Computed values

Formula & Symmetry & Functional & Plasma energy ħω_p [eV] & Fermi velocity v$_{F}$ (rms) [×10⁵ m/s] & ρ$_{0λ}$ product [×10⁻¹⁶ Ω m²] & Minimum unscreened plasma frequency [eV] & Largest principal value of ω$_{p}$ [eV] & Product of bulk resistivity and mean free path (ρ$_{0λ}$) along the optimal axis [×10⁻¹⁶ Ω m²] \\
\hline
LiTl$_{3}$Mn$_{2}$Br$_{9}$ & P$\bar{3}$m1 & r²SCAN+U+rVV10 & 0.97 & 3.07 & 165 & 0.71 & 1.08 & 136 \\